DFT results

Calculations on a neutral calcium self-interstitial in AlCa2O4 (No. 139) (35-atom cell, chemical potentials of the pure elements) with HSE (remark: doubtful: it includes the strain energy of another functional's geometry) yield a defect formation energy of -5.30 eV. Calculations on a neutral palladium vacancy in Cu6Pd (No. 166) (28-atom cell, Cu-rich growth conditions) with GGA-PBEsol yield a defect formation energy of 1.17 eV.